## CsRb3IrCuC4 (P3m1), (11-20) surface, 5.5 Å film
GGA-PBEsol results
surface energy: 0.2 J/m2

## orthorhombic platinum silicide, (100) slab, 8.4 Å thin film
LDA results
mean density of states in a window of roughly ±0.2 eV centred on EF: 0.356 states/eV per atom